Computed values

Task: estimate the LC-ωPBE-D3(BJ)/SMD//B3LYP-D4 with no outer waters result for the aqueous equilibrium [Ge(H2O)4]²⁺ + C6H5O7³⁻ ⇌ [Ge(C6H5O7)]⁻ + 4 H2O (ligand, in any protonation state: citrate) (remark: the same calculation in ωB97M-V/SMD missed its lab check; the method's mean absolute error on like measurements is 10.4 log units).
Answer: log10 of the binding constant at 25 °C 46.6

Q: What does r²SCAN+rVV10 give for a slab model of the orthorhombic Pca21 HfO₂ (100) surface (free-standing, 6 cation layers) (polarization axis c, 1×2 in-plane supercell, no surface passivation, 2 Hf replaced by La plus 1 O vacancy per 51 Å², substitution one cation layer below the outermost) (remark: not checked against measurements; includes a move of the O vacancy to the surface)?
A: The mean change on doping in the bond vectors of cation layer 1 (counted from the face near the dopants) is 0.90 Å, the mean change on doping in the bond vectors of cation layer 2 (counted from the face near the dopants) is 0.68 Å, the mean change on doping in the bond vectors of cation layer 3 (counted from the face near the dopants) is 0.43 Å, the mean change on doping in the bond vectors of cation layer 4 (counted from the face near the dopants) is 0.13 Å, the mean change on doping in the bond vectors of cation layer 5 (counted from the face near the dopants) is 0.05 Å and the mean change on doping in the bond vectors of cation layer 6 (counted from the face near the dopants) is 0.03 Å.

Task: estimate the DFT (r2SCAN) result for the recoil ejection of SiF(OH) from the surface of α-quartz SiO₂(0001), initially bare and closed by siloxane bridges, with 3.5 HF per nm² added (SiF(OH) launched as a whole along the outward normal, its Si having 2 bonds to surface O and lying 2.08 Å below the outermost atom, 1.44 nm² surface cell, T = 0 K) (remark: not checked against measurements).
Answer: frozen-atom removal energy (to take neutral SiF(OH) far away with every atom frozen) 11.09 eV

Task: estimate the LAK on r²SCAN geometries result for an O atom (bonded to 2 Ga and 1 Zn at 1.80 to 2.07 Å) in a-GaZnO (Ga:Zn = 2:1) (quenched structure 4, no defects) (remark: such values missed their lab check; a learned potential made the glass).
Answer: quadrupole coupling C_Q of ¹⁷O 3.97 MHz

Q: What does hybrid DFT (HSE06) give for the Na-vacancy pair (Na_{Zn}–V_{S}) in zincblende ZnS (#216) (global-minimum configuration found for each charge state) (remark: not checked against measurements)?
A: The lowest principal value of the elastic dipole (positive if it expands the crystal) (charge +1, Fermi level at the valence band top) is 7.5 eV, the middle principal value of the elastic dipole (positive if it expands the crystal) (charge +1, Fermi level at the valence band top) is 10.2 eV and the highest principal value of the elastic dipole (positive if it expands the crystal) (charge +1, Fermi level at the valence band top) is 10.2 eV.

Task: estimate the HSE06 (partly with r²SCAN force constants) + T-matrix result for B on Be's site in wurtzite BeO (P63mc) (charge -1, B relaxed off the site) (remark: not checked against measurements; the defect's scattering is probably a little low; a charged defect's resonance can depend on the cell's size).
Answer: lowest resonant phonon-scattering frequency (sharp or broad, from the scattering phase shifts) 5.4 THz

Q: What does HSE06 on r²SCAN geometries give for an O atom (bonded to 1 In, 1 Ga and 2 Zn; to 1 In, 1 Ga and 1 Zn without the defect; 3.34 Å from the defect) at interstitial H (charge -1; as a hydroxyl; nearest metals Ga at 2.6 Å, Ga at 2.7 Å, In at 2.7 Å, In at 2.8 Å and In at 3.2 Å) in amorphous InGaZnO_x (In/Ga/Zn molar ratio 3/1/1) (remark: such values missed their lab check; a learned potential made the glass; metals trap two of the electrons, and in HSE06 such forms are almost never as stable as charge +1)?
A: The quadrupole coupling C_Q of ¹⁷O is 3.74 MHz.

Task: estimate the DFT (r2SCAN) result for polar orthorhombic ZrO₂ (space group 29) with cation-site Be at 3.12% and compensating O vacancies on 1.56% of the O sublattice ((001) thin film, in-plane biaxial strain +2%, one Zr₃₁BeO₆₃ quasirandom supercell, homogeneous ferroelectric switching along the polar/spacer layer-exchange path) (remark: not checked against measurements).
Answer: switching barrier 14.3 meV per formula unit, energy of the reversed state relative to the start, with the dopants left in place 4.9 meV per formula unit and spontaneous polarization (half the charge switched along c) 35.1 μC/cm²